Simulation summary

1. a shorted capacitor of tetragonal (P4mm) KNbO3 (001) between Au(001) electrodes, 17 cation planes thick, ending in NbO2, fcc Au strained to fit the film, abrupt single-domain model, at the interface that the polarization points away from: r2SCAN+rVV10 (remark: not checked against measurements) areal density of Nb(film)–Au(electrode) contacts 6.3 per nm², minimum Nb(film)–Au(electrode) interatomic distance d<sub>min</sub> 2.97 Å, interatomic distance averaged over Nb(film)···Au(electrode) contacts 2.97 Å